Simulation summary

At the MACE-MPA-0 (machine-learned potential) level, SrHfSb2O8 (P-3m1) (remark: without LO-TO splitting) shows a highest optical phonon frequency at Γ of 887 cm⁻¹.